First-principles data

## PbCdSe2 (P3m1), on the lattice of PbCdS2
HSE06@PBE results
theoretical bandgap energy: 0.88 eV

## intermetallic LiZrPt2 (Fm-3m, No. 225)
DFT (PBEsol) results
near-Fermi-level density of states (DOS, window half-width ≈ 0.2 eV): 0.474 states/eV per atom
average Fermi velocity: 7.508 10⁵ m/s